DFT results

HSE predicts that the boron–vacancy pair (BSi–VSi) in diamond cubic silicon has a μ_spin(q = +1) of 0 μ_B and a μ_spin(q = 0) of 1 μ_B. HSE predicts that a random solid solution of Sr0.108Ca0.892O (Fm-3m) has a theoretical band-gap energy of 5.23 eV.